First-principles data

gas-phase dissociative ionization e⁻ + Ta(NEt)Br3 → TaBr3 + NEt⁺ (rearranged) + 2 e⁻ by ωB97M-V//ωB97X-D3(BJ) (remark: not checked against measurements; a ground state's spin is unsure) => 0 K thermochemical threshold energy 13.02 eV
Br atom elimination from SnBr2 upon gas-phase electron capture to leave the SnBr⁻ anion by CCSD(T)//ωB97X-D3(BJ) (remark: not checked against measurements) => 0 K thermochemical threshold energy 1.86 eV
gas-phase dissociative electron attachment e⁻ + Bi(NMe2)2 → Bi(NMe2) + NMe2⁻ by r²SCAN-D4//ωB97X-D3(BJ) (remark: not checked against measurements; a ground state's spin is unsure) => 0 K thermochemical threshold energy 0.88 eV
gas-phase dissociative ionization e⁻ + TiCl3(NHMe) → TiCl2(NHMe) + Cl⁺ + 2 e⁻ by B2GP-PLYP-D3(BJ)//ωB97X-D3(BJ) (remark: not checked against measurements) => 0 K thermochemical threshold energy 17.14 eV